LAK on r2SCAN geometries predicts that Mg-substituted SiGe (F-43m, 1.56% Mg occupancy on the Ge site, 3.7×10²⁰ cm⁻³) (ordered-alloy model without spin-orbit coupling, periodic arrangement of neutral dopant atoms, undoped bulk r2SCAN cell dimensions) (remark: not checked against measurements; its carriers are neither clearly free nor bound; the valence band edge is ill-defined) has a computed mean energy of the minority-spin impurity band in the gap (above the valence band edge) of 0.19 eV, a computed bottom of the minority-spin impurity band in the gap (above the valence band edge) of 0.08 eV, a computed top of the minority-spin impurity band in the gap (above the valence band edge) of 0.34 eV, a filling of the minority-spin impurity band in the gap of 11 %, a share on Mg of the minority-spin impurity band in the gap of 5 % and a share on Mg's neighbors of the minority-spin impurity band in the gap of 29 %. harmonic transition-state theory on rev-vdW-DF2 gives the Ni(CO)* ⟶ Ni* + CO* dissociation on the Al-terminated (10-11) facet of Ni2Al3 (remark: this method missed its lab check on barriers) a log10 of the forward rate constant in s⁻¹ (200 °C) of 2.9, a log10 of the forward rate constant in s⁻¹ (300 °C) of 4.6, a log10 of the forward rate constant in s⁻¹ (400 °C) of 5.8 and a log10 of the backward rate constant in s⁻¹ (300 °C, per site at unit coverages) of 9.9. RPBE//r2SCAN+rVV10 gives the reaction Ba(NMe2)* + F* + Ga(NMe2)3(g) → Ba(NMe2)2* + GaF(NMe2)2(g) at a top Ba atom (originally bonded to 7 F) on BaF2(111) (1.48 nm² cell) (remark: not checked against measurements) a reaction energy of the ligand's uptake of 1.74 eV. PBEsol on HSE06 geometries gives Au on Si's site next to Sn on Si's site in diamond cubic Si (Fd-3m) (charge 0, spin 1/2, about Cs symmetry, nucleus: Si with 4 Si at 2.35 to 2.37 Å, 2.36 Å from the atom with the most spin, mean of 2 alike) (remark: the isotropic part lacks core polarization) an isotropic ²⁹Si hyperfine coupling a of -11.4 MHz and an axial ²⁹Si hyperfine coupling b (A∥ = a + 2b) of -3.55 MHz. HSE06 (partly with r2SCAN force constants) + T-matrix and Boltzmann transport predicts that K on C's site in 4H-SiC (P63mc) (4H polytype, hexagonal (h) C site, charge +1, 2 unpaired electrons, no free-carrier scattering, 1e20 defects/cm³, 300 K, relaxation-time approximation) (remark: the same calculation in r2SCAN missed its lab check on dopants that give free carriers; the defect's scattering is probably a little low; leaves out scattering by the defect's spin or reorientation; from a small supercell, whose images affect the defect strongly) has a phonon frequency (below which 50% of the heat is carried) of 2.4 THz and a phonon mean free path (below which 50% of the heat is carried) of 1700 nm. optB88-vdW//rev-vdW-DF2 gives OH* on Al/Rh-terminated RhAl(110) precovered with 6.9 Al(CH3)/nm² (in-plane cell area 1.01 nm²) (remark: the same calculation in rev-vdW-DF2 missed its lab check on clean surfaces; the surface itself rearranges; the layer rearranges into a higher form than its reference, and a lower one may exist; an adsorbed state may be short-lived) a formation energy (against H2O(g) and H2(g)) of -0.21 eV and a change in adsorption energy from the clean surface (positive if weaker) of 0.55 eV. rev-vdW-DF2 predicts that Si2H6 adsorbed on Si-terminated tetragonal WSi2(112) precovered with 4.8 CH3 per nm² (in-plane cell area 1.24 nm²) (remark: this method missed its lab check on clean surfaces) has an adsorption energy (negative if bound) of -0.24 eV and a change in adsorption energy from the clean surface (positive if weaker) of 0.15 eV. r2SCAN meta-GGA predicts that Ni hopping between interstitial positions in zinc-blende boron arsenide (path: the lowest for long-range travel, charge 0) (remark: not checked against measurements) has a migration barrier at a hydrostatic volume change of -1.5% of 1.084 eV, a migration barrier at a hydrostatic volume change of +1.5% of 1.054 eV, a migration barrier at -2% biaxial strain in the (001) plane in the most favourable orientation of 1.082 eV, a migration barrier at +2% biaxial strain in the (001) plane in the most favourable orientation of 1.021 eV, a migration barrier at -1% strain under uniaxial stress along [110] in the most favourable orientation of 1.061 eV and a migration barrier at +1% strain under uniaxial stress along [110] in the most favourable orientation of 1.045 eV.